Calculated properties

a-InGaZnO4 obtained at a quenching rate of 270 K ps⁻¹, O atom (neighbours Ga at 1.88 Å (which has 4 O), Zn at 1.98 Å (3 O), Zn at 2.04 Å (4 O), In at 2.37 Å (5 O); 3.19 Å from the defect) at an O vacancy (charge +1; the missing O was bonded to 1 In and 2 Zn; nearest metals Zn at 1.9 Å, Zn at 2.0 Å, In at 2.7 Å, Ga at 3.6 Å and Zn at 3.6 Å)
functional: HSE06 on r2SCAN geometries
remark: not checked against measurements; a learned potential made the glass; this form is never the stable one in HSE06
isotropic component of the ¹⁷O hyperfine tensor: -51.2 MHz
smallest-magnitude principal component of the oxygen-17 hyperfine interaction: -42.0 MHz
principal value of A(¹⁷O) with the second-largest magnitude: -42.2 MHz
¹⁷O HFC tensor principal value of greatest magnitude: -69.3 MHz

InMe3 adsorbed on bare θ-TaN(0001), ending in Ta, adsorbed without dissociation, 1.12/nm²
functional: r2SCAN+rVV10
remark: the surface is metastable, as it has a lower form; at best metastable, as a reacted form is lower in r2SCAN+rVV10
length of the shortest adsorbate-to-surface C-Ta bond: 2.77 angstrom
length of the shortest adsorbate-to-surface H-Ta bond: 2.30 angstrom
maximum change in C–H bond length upon adsorption: 0.026 angstrom
maximum change in In–C bond length upon adsorption: -0.018 angstrom

baddeleyite-type hafnium(IV) oxide, S(O)–N(i) center, charge -3, on the O site with 3 Hf at 2.04 to 2.14 Å, atom: S with 3 Hf at 2.32 to 2.51 Å and 6 O at 2.66 to 2.95 Å, part of the defect
functional: PBEsol ΔSCF on r2SCAN geometries
remark: such values missed their lab check, which had only other elements
S 2p core-level binding energy shift relative to substitutional S on the O site in charge state 0: -0.70 eV

atomic N adsorbed on Si(111), with one CH3 on each top Si atom, 0.87/nm² coverage
functional: r2SCAN+rVV10
remark: a bond of the surface opens; some Bader basins are ill defined
Bader charge on the adsorbate (net, positive for electron loss): -2.45 e